| compound | system | theory | remark | energy referenced to the polar Pca21 structure [meV per formula unit] |
|---|---|---|---|---|
| vacancy-compensated antipolar Pbca-ZrO$_{2}$ (12.5 cation% Y, 6.25 cation% Ti, 3.12% of O sites vacant) | stress-free, one quasi-random Zr26Y4Ti2O62 cell | HSE06 on r2SCAN+rVV10 geometries | not checked against measurements; the polar phase is strongly distorted | -2.0 |